First-principles data

Q: What does PBEsol on r²SCAN geometries give for Zn on Ti's site in amorphous Ti38B25N37 (mean over sites) (remark: not checked against measurements; a learned potential made the glass; sites were chosen for an easy hop of the host's atom)?
A: The dopant–vacancy pair binding energy, adjacent Ti vacancy, positive if attractive is 0.23 eV.

Task: estimate the RPBE on r²SCAN geometries result for rhodium in place of an titanium atom in amorphous Ti47N33O20 (arithmetic mean over sites) (remark: not checked against measurements; a learned potential made the glass; some hops don't start from their lowest state; sites were chosen for an easy hop of the host's atom).
Answer: dopant–vacancy pair binding energy, adjacent Ti vacancy, positive if attractive -0.29 eV and excess activation energy of vacancy-mediated hopping over Ti's own (hop barrier difference less vacancy binding) -0.18 eV

Task: estimate the RPBE on r²SCAN geometries result for indium in place of an titanium atom in amorphous Ti42Si8N50 (arithmetic mean over sites) (remark: not checked against measurements; a learned potential made the glass; some hops differ from the host atom's; sites were chosen for an easy hop of the host's atom).
Answer: dopant–vacancy pair binding energy, adjacent Ti vacancy, positive if attractive 0.39 eV